Formula & Symmetry & Case & Functional & Result & experimental value \\
\hline
Ga1 In1 O3 (0001) surface & R$\bar{3}$, #148 & 19.1 Å slab & HSE06@PBE & EA 4.4 eV & - \\
wurtzite ZnSe & P63mc & (11-20) surface, 8.1 Å film & PET-MAD-S 1.6+D3(BJ) (machine-learned potential) & γ$_{surf}$ 0.5 J/m² & ZnSe (F-43m): surface energy = 0.6 J/m² ((110) face, fracture energy, fracture experiments) \\
α-PbO2-type titanium(IV) oxide (100) surface & - & 9.2 Å slab & PBE & EA 5.4 eV & TiO2 (phase not stated): electron affinity = 4.1 eV \\
Hf2 N4 Nb1 Ti1 & Pmmm, #47 & neutral point defect Nb$_{Ti}$, simulation box of 32 atoms & PBEsol & average outward movement of the atoms coordinating the defect site 0.050 Å; displacement d$_{max}$ of the most displaced host atom 0.050 Å & - \\
TaN & P63/mmc & (10-10) surface, 5.0 Å film & PBEsol & avg. NN distance r$_{NN}$ 2.124 Å; slab thickness between the outermost nuclei 3.772 Å; smallest interatomic separation 2.108 Å & - \\
Ba2 Hf1 O6 Zr1 & P4/mmm, #123 & - & HSE06 & computed widest DOS gap near the Fermi level E$_F$ 4.867 eV; computed energy gap between occupied and unoccupied states 4.867 eV & - \\
Si4 Ta1 Ti1 (100) surface & Pmma, #51 & 7.1 Å slab & PET-OMat-S (machine-learned potential) & γ$_{surf}$ 1.5 J/m² & - \\
C1 Cl2 N2 Sr2 (010) surface & C2/m, #12 & 8.5 Å slab & r2SCAN+D4 & computed minimum vertical band gap 3.850 eV & - \\
Al3 Co2 Rh1 & P$\bar{3}$m1, #164 & - & r2SCAN & volume per atom 12 A^3/atom & - \\
wolframite-type ScTaO4 & P2/c & (001) surface, 10.3 Å film & PBE & avg. NN distance r$_{NN}$ 1.942 Å; slab thickness between the outermost nuclei 9.426 Å; smallest interatomic separation 1.848 Å & - \\
Ge4 Se3 Sn2 Te3 (010) surface & Cm, #8 & 18.8 Å slab & r2SCAN & E$_{vac}$ − E$_{VBM}$ 4.5 eV & - \\
ilmenite lithium metaniobate & - & neutral point defect Vac$_{Nb}$, simulation box of 40 atoms & PBEsol & net spin magnetisation per cell 4.999 μB; largest on-site spin moment 0.804 μB & - \\
Al1 In1 N4 Sc2 & Cmmm, #65 & - & PBE & density 5.353 g/cc; avg. NN distance r$_{NN}$ 2.183 Å; a 6.326 Å; b-axis length 8.982 Å; lattice parameter c 3.142 Å; Sc–neighbour distance averaged over the 6 closest atoms 2.238 Å & - \\
Ga4 S1 Se3 & Cm, #8 & - & rVV10 & volume per atom 25 A^3/atom & - \\
Ge1 Hf1 O8 Ti1 Zr1 & Pm, #6 & - & r2SCAN & volume per atom 18 A^3/atom & - \\
Al1 As3 Ga2 (100) surface & Imm2, #44 & 10.2 Å slab & RPBE & computed minimum vertical band gap 1.277 eV & - \\